B₄MoY (No. 55) | r2SCAN | strongest IR peak position: 234 cm-1 | IR intensity of the most intense mode: 363 km/mol | infrared intensity sum: 1472 km/mol | highest polar LO phonon frequency: 830 cm-1